Computed values

crystal & symmetry & system & theory & calculated VBM–CBM gap [eV] \\
\hline
Mn₆GaGe & #123 & (100) biaxial strain, ε_∥ = +2%, ε_⊥ = 0 & HSEsol & 0.00 \\
Mo₃Ru₄Ti & #139 & - & hybrid DFT (HSE06) & 0.00 \\
VMnFeGa & F-43m & +3.6% uniaxial strain along [111], other dimensions held & DFT (PBEsol) & 0.00 \\
C18H12ClN3O3 & P-1 & at 8 GPa & GW (G0W0 from r2SCAN) & 3.44 \\
Y2TiPd6 & P6/mmm & on the lattice of Y2TiCu6 & hybrid DFT (HSE06) & 0.00 \\
HfTi₂S₆ & #12 & at the lattice parameters of HfZr₂S₆ & HSE12s & 1.32 \\
C28H10F8Se4 & P21/c & - & HSE06+D3 & 2.11 \\
MnFe₂Si₃ & #65 & - & DFT (r2SCAN) & 0.00 \\